Calculated properties

| Compound | Space group | Functional | DOS near E$_{F}$ (about ±0.4 eV) [states/eV per atom] | Excess enthalpy over a mechanical mixture of Imm2 Li$_{5}$AgCu and Imm2 Li$_{5}$ZnCu [meV per atom] |
|---|---|---|---|---|
| monoclinic AgCu$_{2}$Li$_{10}$Zn | C2 | HSE12 | 0.300 | -4.481 |